DFT-r2SCAN gives the recoil ejection of O from the surface of monoclinic HfO2(001) after hydroxylation, with 7.6 bridging OH per nm² (outward normal impulse on the oxygen atom, bound to the surface via 2 hafnium neighbors and recessed 0.78 Å from the highest atom, 1.06 nm² simulation cell at 0 K) (remark: not checked against measurements) an energy cost of removing a neutral oxygen atom with all atomic positions fixed of 9.71 eV.